Computed values

With r²SCAN, we obtain for Rh$_{2}$AuIn$_{2}$ [P4/mbm] a formation enthalpy of -0.32 eV atom⁻¹.
Calculations on BiGaTeO$_{6}$ [P312] with r²SCAN yield a formation enthalpy of -1.49 eV atom⁻¹.
With r²SCAN, we obtain for Y$_{4}$AgZn$_{3}$ [R-3m] a formation enthalpy of -0.37 eV atom⁻¹.
Calculations on La$_{2}$Y$_{3}$Mg$_{2}$ [Cmmm] with r²SCAN yield a formation enthalpy of -0.01 eV atom⁻¹.
With r²SCAN, we obtain for RbNp(PO4)2 [C2/m] a formation enthalpy of -2.68 eV atom⁻¹.
Calculations on Fr$_{2}$RaP$_{2}$O$_{6}$ [R-3m] with r²SCAN yield a formation enthalpy of -2.54 eV atom⁻¹.
With r²SCAN, we obtain for Mn$_{3}$ZnCN [P-3m1] a formation enthalpy of -0.23 eV atom⁻¹.
Calculations on TlBiVCl$_{6}$ [P-31c] with r²SCAN+U+rVV10 yield a formation enthalpy of -1.29 eV atom⁻¹.
With r²SCAN, we obtain for Li2AgAlF6 [R3] a formation enthalpy of -3.03 eV atom⁻¹.
With r²SCAN+rVV10, we obtain for KRhTe2 [P-3m1] a formation enthalpy of -0.74 eV atom⁻¹.
Calculations on Mn9Fe4Ga11 [Cmmm] with r²SCAN yield a formation enthalpy of -0.12 eV atom⁻¹.
With r²SCAN, we obtain for Mg$_{2}$Co$_{5}$GaB$_{2}$ [P4/mbm] a formation enthalpy of -0.18 eV atom⁻¹.
With r²SCAN+rVV10, we obtain for C12H8B2Br2O2 [P21/c] a formation enthalpy of -0.23 eV atom⁻¹.
With r²SCAN, we obtain for Yb$_{2}$OS$_{2}$ [P2$_{1}$/c] a formation enthalpy of -2.53 eV atom⁻¹.
Calculations on YbMn$_{2}$As$_{2}$ [P-3m1] with r²SCAN yield a formation enthalpy of -0.93 eV atom⁻¹.
Calculations on MnRh$_{4}$Zn$_{2}$Ge [P4/mmm] with r²SCAN yield a formation enthalpy of -0.55 eV atom⁻¹.